Simulation summary

Formula	Space group	System	Theory	Remark	Surface energy per unit area [J m⁻²]
FeCo3(100) slab	No. 139	film 3.5 angstroms in thickness	PBEsol	-	2.88
Zr3Ta2C5(100) slab	No. 12	film 4.7 angstroms in thickness	AM05	doubtful: it includes the strain energy of another functional's geometry	4.48
Y3Sb2S(11-20) slab	No. 164	film 12.5 angstroms in thickness	r2SCAN	-	1.03
UMn4P2	P42/mnm	(100) surface, 3.5 Å film	PBEsol+SOC	doubtful	2.68
TiRh5Ga4	P4/mmm	(101) surface, 11.5 Å film	OFR2	doubtful: it includes the strain energy of another functional's geometry	2.17
Zr6Ti12O(11-20) slab	No. 166	film 9.0 angstroms in thickness	r2SCAN	-	1.88
Zr2TiN(010) slab	No. 71	film 4.1 angstroms in thickness	HSE06	doubtful: it includes the strain energy of another functional's geometry	1.89
Ca2LaZn3	P4/mmm	(110) surface, 10.2 Å film	PET-MAD-S 1.6 (machine-learned potential)	-	0.76
Ca3Ni4In4(001) slab	No. 217	film 7.7 angstroms in thickness	HSE06	doubtful: it includes the strain energy of another functional's geometry	1.11
ZnVO3(001) slab	No. 2	film 19.9 angstroms in thickness	MS1	doubtful: it includes the strain energy of another functional's geometry	0.51
CsVCl6(010) slab	No. 12	film 17.2 angstroms in thickness	WC	doubtful: it includes the strain energy of another functional's geometry	0.04
CaMgF4(110) slab	No. 15	film 9.6 angstroms in thickness	LDA	doubtful: it includes the strain energy of another functional's geometry	0.91
Ru3Rh3Co(11-20) slab	No. 160	film 5.3 angstroms in thickness	MACE-MPA-0 (machine-learned potential)	-	2.51
Ir2NiGe4(001) slab	No. 12	film 11.1 angstroms in thickness	HSE06	doubtful: it includes the strain energy of another functional's geometry	1.47
Ba2AuP(110) slab	No. 225	film 11.0 angstroms in thickness	r2SCAN	-	0.55
LaCrS3(001) slab	No. 62	film 13.0 angstroms in thickness	PBEsol	-	0.87
Sr2Pb	Pnma	(001) surface, 10.1 Å film	HISS	doubtful: it includes the strain energy of another functional's geometry	0.54
CoCu	P4/nmm	(100) surface, 7.1 Å film	MEAM (force field)	-	1.66
Sc2SbTe(110) slab	No. 123	film 14.5 angstroms in thickness	r2SCAN	-	0.46
CuSn4(100) slab	No. 125	film 9.4 angstroms in thickness	LDA	-	0.72
UPTe	I4/mmm	(100) surface, 6.0 Å film	HSE06	doubtful: it includes the strain energy of another functional's geometry	0.71
SrPtGe	P213	(001) surface, 6.6 Å film	r2SCAN	-	1.04
MgIn4Ga4	I4/mmm	(001) surface, 9.4 Å film	LDA	doubtful: it includes the strain energy of another functional's geometry	0.51
GaAl3BAs5(100) slab	No. 44	film 3.9 angstroms in thickness	r2SCAN	doubtful: it includes the strain energy of another functional's geometry	0.63
Y3RhPd2In2Sn(010) slab	No. 38	film 6.6 angstroms in thickness	PBEsol	-	1.50
Ti7Rh(100) slab	No. 71	film 7.7 angstroms in thickness	PBEsol	-	2.15
LiCaCoH6(110) slab	No. 216	film 7.1 angstroms in thickness	r2SCAN	-	0.65
Sc2Au2Zn3	C2/m	(100) surface, 4.4 Å film	PET-OMAD-S (machine-learned potential)	-	1.36
Sc2Zn	I4/mmm	(100) surface, 4.9 Å film	LDA	doubtful: it includes the strain energy of another functional's geometry	1.72
TiBi4(001) slab	No. 15	film 9.0 angstroms in thickness	PET-MAD-S 1.6 (machine-learned potential)	-	0.46
BaCu2In(11-20) slab	No. 166	film 9.0 angstroms in thickness	r2SCAN	-	0.80
Ba2SrMg(110) slab	No. 99	film 15.0 angstroms in thickness	HSE06	doubtful: it includes the strain energy of another functional's geometry	0.35